DFT results

formula & symmetry & method & calculated energy gap [eV] \\
\hline
W2RuPt & Pmmm & LAK & 0.00 \\